DFT results

transition-state theory on r2SCAN+rVV10 gives one H2O molecule in amorphous-phase Nb2O5 (single-cell bottleneck, center-to-nearest-atom distance 1.68 Å in the pristine glass, closest approach 1.69 Å between H and O) (remark: not checked against measurements; a learned potential made the glass; bonds of the glass change; may hold only below about 10^-8 Pa; for the intact gas, which may also react with the glass; what the saddle joins is unconfirmed; the barrier is only a lower bound for its path; one of the path's saddles is unconfirmed, so the barrier may be too low; a lower path may be missing; uncertain by an order of magnitude or more; a real film may be far more permeable) a log10 of that cell's dilute-gas permeability in mol/(m s Pa) at 25 °C of -28.2.
transition-state theory on r2SCAN+rVV10 predicts that one CO2 molecule in amorphous-phase GeS2 (single-cell bottleneck, center-to-nearest-atom distance 2.53 Å in the pristine glass, closest approach 2.82 Å between O and S) (remark: not checked against measurements; a learned potential made the glass; uncertain by an order of magnitude or more; a real film may be far more permeable) has a log10 of that cell's dilute-gas permeability in mol/(m s Pa) at 200 °C of -18.8 and a log10 of that cell's dilute-gas permeability in mol/(m s Pa) at 400 °C of -17.7.